Task: estimate the r2SCAN+SOC result for BiGaSn (space group #107).
Answer: formation energy 0.2 eV per atom

Q: What does PET-MAD-S 1.6 (machine-learned potential) give for Ag$_2$Ba$_2$Sn (space group #15)?
A: The formation energy is -0.5 eV per atom.

Task: estimate the DFT (LDA) result for ordered Hf$_{0.25}$Zr$_{0.75}$N (space group #123) (remark: doubtful: it includes the strain energy of another functional's geometry).
Answer: formation energy -2.2 eV per atom

When In2Te (phase not stated) is measured, the formation enthalpy is -19 kcal/mol (298 K).
Task: estimate the MACE-MPA-0 (machine-learned potential) result for In$_2$Te (space group #63).
Answer: formation energy -0.2 eV per atom

Q: What does SevenNet-0 (machine-learned potential) give for Br$_6$KV$_2$ (space group #162)?
A: The formation energy is -1.2 eV per atom.

Q: What does r2SCAN+SOC give for AuIn$_4$Sb (space group #166) (remark: doubtful: it includes the strain energy of another functional's geometry)?
A: The formation energy is -0.1 eV per atom.

Q: What does SevenNet-0 (machine-learned potential) give for CoCrPt$_2$ (space group #139) (remark: not the ground state)?
A: The formation energy is -0.2 eV per atom.

Task: estimate the SevenNet-0 (machine-learned potential) result for Ba$_6$N$_6$OOs$_2$ (space group #148).
Answer: formation energy -0.8 eV per atom

Task: estimate the DFT-PBEsol result for Al$_2$Cu$_5$Ga (space group #139).
Answer: formation energy -0.2 eV per atom

Q: What does DFT-r2SCAN give for S$_4$SbSc$_8$Ta (space group #38)?
A: The formation energy is -1.3 eV per atom.

Task: estimate the DFT-HSE06 result for MgN$_4$WZn$_2$ (space group #121).
Answer: formation energy -0.5 eV per atom

Task: estimate the DFT-r2SCAN result for orthorhombic LaO$_3$Y.
Answer: formation energy -3.8 eV per atom

Q: What does SevenNet-l3i5 (machine-learned potential) give for In$_4$La$_3$Rh (space group #229)?
A: The formation energy is -0.3 eV per atom.

Q: What does DFT (LDA) give for MoSiC2 (space group R3m) (remark: doubtful: it includes the strain energy of another functional's geometry)?
A: The formation energy is 0.3 eV per atom.

Task: estimate the r2SCAN+SOC result for LaRu2Si2N (space group I4/mmm) (remark: doubtful: it includes the strain energy of another functional's geometry).
Answer: formation energy -1.0 eV per atom

Task: estimate the DFT-PBEsol result for Mg2La3In (space group P4/mmm).
Answer: formation energy -0.2 eV per atom

Task: estimate the DFT-HSE06 result for a two-dimensional crystal of TlI-type BrTl (1 layer) (remark: doubtful: it includes the strain energy of another functional's geometry).
Answer: formation energy -0.9 eV per atom

Q: What does DFT-HSE06 give for MnFeGe (space group Pnma) (remark: doubtful: it includes the strain energy of another functional's geometry)?
A: The formation energy is 0.0 eV per atom.

Q: What does OFR2 give for Al$_3$Co$_2$Fe (space group #123) (remark: doubtful: it includes the strain energy of another functional's geometry)?
A: The formation energy is -0.5 eV per atom.

Q: What does PET-OMat-S (machine-learned potential) give for Ti2GaN (space group R3m)?
A: The formation energy is -1.2 eV per atom.

Q: What does DFT-r2SCAN give for CaCo$_2$PSi (space group #107)?
A: The formation energy is -0.7 eV per atom.

Q: What does vdW-DF3-opt2 give for ordered Ga$_{0.2}$Al$_{0.8}$N (space group #87) (remark: doubtful: it includes the strain energy of another functional's geometry)?
A: The formation energy is -1.2 eV per atom.

Q: What does BLYP+SOC give for CsH$_3$Na$_2$ (space group #71) (remark: doubtful: it includes the strain energy of another functional's geometry)?
A: The formation energy is -0.2 eV per atom.

Q: What does PET-MAD-S 1.6 (machine-learned potential) give for Ga$_4$Ir$_2$Sc$_3$ (space group #12)?
A: The formation energy is -0.9 eV per atom.